Within r²SCAN+rVV10, Be2MgS3 (R3m) is found to have a lattice thermal conductivity κ_a at 300 K from r2SCAN BTE calculations of 9.99 W/(m K), a BTE-calculated b-direction phonon thermal conductivity κ_ph at 300 K in r2SCAN of 9.99 W/(m K), a κ_L,c(300 K) from DFT (r2SCAN) + phonon BTE of 4.29 W/(m K), a MFP below which phonons contribute 50% of κ_lat at 300 K (r²SCAN, BTE) of 12.4 nm, an isotropic average of the lattice thermal conductivity tensor at 300 K without isotopic disorder (phonon Boltzmann equation, r2SCAN meta-GGA) of 8.23 W/(m K) and a relative weight of four-phonon processes in the scattering of heat-conducting phonons at 300 K (r2SCAN Boltzmann transport) of 18.9 %.
Within r2SCAN meta-GGA, Mg3Pb2Ca2Tl2Ge4S16 (I-42d) is found to have a lattice thermal conductivity κ_a at 300 K from r2SCAN BTE calculations of 0.51 W/(m K), a BTE-calculated b-direction phonon thermal conductivity κ_ph at 300 K in r2SCAN of 0.51 W/(m K), a κ_L,c(300 K) from DFT (r2SCAN) + phonon BTE of 0.43 W/(m K), a MFP below which phonons contribute 50% of κ_lat at 300 K (r²SCAN, BTE) of 19.9 nm, an isotropic average of the lattice thermal conductivity tensor at 300 K without isotopic disorder (phonon Boltzmann equation, r2SCAN meta-GGA) of 0.49 W/(m K) and a relative weight of four-phonon processes in the scattering of heat-conducting phonons at 300 K (r2SCAN Boltzmann transport) of 18.0 %.
Ni2WC8N8 (I4/mcm) was studied in r2SCAN meta-GGA, where its lattice thermal conductivity κ_a at 300 K from r2SCAN BTE calculations equals 2.28 W/(m K), its BTE-calculated b-direction phonon thermal conductivity κ_ph at 300 K in r2SCAN equals 2.28 W/(m K), its κ_L,c(300 K) from DFT (r2SCAN) + phonon BTE equals 3.11 W/(m K), its MFP below which phonons contribute 50% of κ_lat at 300 K (r²SCAN, BTE) equals 18.1 nm, its isotropic average of the lattice thermal conductivity tensor at 300 K without isotopic disorder (phonon Boltzmann equation, r2SCAN meta-GGA) equals 2.56 W/(m K) and its relative weight of four-phonon processes in the scattering of heat-conducting phonons at 300 K (r2SCAN Boltzmann transport) equals 42.2 %.
Mg3CdPo4 (Pmn21) was studied in r²SCAN+rVV10, where its lattice thermal conductivity κ_a at 300 K from r2SCAN BTE calculations equals 2.01 W/(m K), its BTE-calculated b-direction phonon thermal conductivity κ_ph at 300 K in r2SCAN equals 1.80 W/(m K), its κ_L,c(300 K) from DFT (r2SCAN) + phonon BTE equals 2.38 W/(m K), its MFP below which phonons contribute 50% of κ_lat at 300 K (r²SCAN, BTE) equals 88.3 nm, its isotropic average of the lattice thermal conductivity tensor at 300 K without isotopic disorder (phonon Boltzmann equation, r2SCAN meta-GGA) equals 2.07 W/(m K) and its 4-phonon to total scattering rate ratio τ_4ph⁻¹/τ_tot⁻¹ for heat-carrying modes at 300 K (r2SCAN with dispersion correction) equals 27 %.